Compound & Space group & Case & Theory & Calculated band gap E$_{g}$ [eV] & lab value \\
\hline
rock-salt SrS & Fm-3m & at 6 GPa & GW (G₀W₀@PBE) & 3.7 & SrS (Fm-3m) at ambient pressure: band gap 4.1 eV (298 K) \\
ZnSe (zinc selenide) & F$\bar{4}$3m & in the unit cell of ZnS & LDA & 1.8 & unstrained ZnSe (wurtzite, P63mc): band gap 2.8 eV \\
ZnCd$_{3}$S$_{4}$ & P$\bar{4}$3m & - & HSE & 2.3 & - \\
Mo$_{4}$SSe$_{7}$ & Cm & at 4 GPa & PBE+D3(BJ) & 0.5 & - \\
InAl2N3 & P3m1 & -1% uniaxial strain along [1-100] & GGA-PBEsol & 0.5 & - \\
14H-silicon carbide & - & - & revTPSS & 1.7 & SiC (4H, P63mc): band gap 3.28 eV (300 K) \\
HgZn$_{3}$S$_{4}$ & P3m1 & biaxial ε$_{∥}$ = -1.5%, (0001) plane & HSE06@PBE & 1.7 & - \\
rock-salt BaTe & Fm-3m & +3.6% uniaxial strain along [001], other dimensions held & WC & 1.5 & - \\
zincblende aluminum phosphide & - & - & GW (G₀W₀@PBE) & 2.3 & band gap 2.45 eV (300 K, indirect) \\
GaAl2B3N6 & Amm2 & at 2 GPa & HSE06@PBE & 3.4 & - \\
GeSiAs2Cl2 & C2 & +0.75% biaxial strain in the (001) plane & HSE06@PBE & 1.5 & - \\
SnGeO$_{4}$ & Pmn2$_{1}$ & uniaxial [100] strain of +4.5% & r2SCANh & 2.3 & - \\
Ge2SeTe & Cm & -1% biaxial strain in the (010) plane & r²SCAN & 0.5 & - \\
TaGe$_{2}$ (tantalum digermanide) & I4/mmm & - & GGA-PBEsol & 0.0 & TaGe2 (C40, P6222): band gap 0 eV (a metal, no gap) \\
HfZrN$_{2}$ & C2/m & shear strain of +3.6% between the [100] and [010] directions & LDA (VWN) & 0.0 & - \\
AuAlTi$_{2}$O$_{6}$ & Pmm2 & at 5 GPa & LAK & 1.3 & - \\